DFT results

LAK with a full core hole on r2SCAN geometries gives an O atom (neighbours Ga at 1.87 Å (which has 4 O), Zn at 1.99 Å (4 O), Zn at 2.07 Å (4 O), Zn at 2.15 Å (6 O)) in amorphous phase of InGaZnO4 (270 K/ps quench) (quenched structure 4, no defects, broadening of 1 eV, energy axis shifted so the ZnO peak matches experiment) (remark: such values missed their lab check; a learned potential made the glass) an oxygen K-edge XAS onset (0.25 Mb cross-section threshold) of 532.28 eV, a center of mass of the O K-edge XAS spectrum between 528 and 548 eV of 538.35 eV, an E_peak (O K-edge XAS, peak 1 of 2) of 535.4 eV and an O K-edge absorption peak energy (2nd of 2 peaks) of 537.2 eV.